half-Heusler TiPtGe (F-43m)
functional: PBEsol
bulk modulus K: 168 GPa

RbAgSe (P4/nmm)
functional: PET-MAD-S 1.6 (machine-learned potential)
bulk modulus K: 27 GPa

GeSi3C3Sn (R3m)
functional: PET-OMAD-S (machine-learned potential)
bulk modulus K: 138 GPa

LaHgHfP3 (P21/m)
functional: MACE-MPA-0 (machine-learned potential)
bulk modulus K: 66 GPa

AgPbBi (C2/m)
functional: MACE-MPA-0 (machine-learned potential)
bulk modulus K: 42 GPa

SrMg5N2Sb2 (I4/mmm)
functional: PBEsol
bulk modulus K: 75 GPa

BaPbSe2 (P4/mmm)
functional: PBEsol
bulk modulus K: 46 GPa

Ca2Pd3Si (R-3m)
functional: PBEsol
bulk modulus K: 108 GPa

RaPdO3 (P63mc)
functional: PBEsol
bulk modulus K: 68 GPa

Ba3STe2 (P-3m1)
functional: PBEsol
bulk modulus K: 36 GPa

Hg6SSe5 (P3m1)
functional: PET-OMat-S (machine-learned potential)
bulk modulus K: 41 GPa

Y2IrCuC (P4/mmm)
functional: HSE06
bulk modulus K: 123 GPa

Au4SnSiBi4 (Pm)
functional: PET-OMAD-S (machine-learned potential)
bulk modulus K: 60 GPa

Ba3Pt3AlZn2In3 (Cm)
functional: PBEsol
bulk modulus K: 57 GPa

SrCdO2 (R-3m)
functional: PET-OMAD-S (machine-learned potential)
bulk modulus K: 108 GPa

ordered AlP0.875As0.125 (R3m)
functional: PBEsol
bulk modulus K: 85 GPa

CrMo3Ru2 (R-3m)
functional: HSE06
bulk modulus K: 279 GPa

ordered MgSe0.5Te0.5 (P3m1)
functional: PET-OMAD-S (machine-learned potential)
bulk modulus K: 39 GPa

Mg2CuGaS4 (I-42m)
functional: r²SCAN
bulk modulus K: 71 GPa

Ga3Al2AsSb4 (Imm2)
functional: PBEsol
bulk modulus K: 55 GPa

Ta3NbW2Zn2 (I4mm)
functional: PET-OMat-S (machine-learned potential)
bulk modulus K: 186 GPa

Zn5SSe3Te (R3m)
functional: PBEsol
bulk modulus K: 63 GPa

Cu3In (Pm-3m)
functional: PBEsol
bulk modulus K: 132 GPa

TaAs2 (P4/nmm)
functional: PBEsol
bulk modulus K: 150 GPa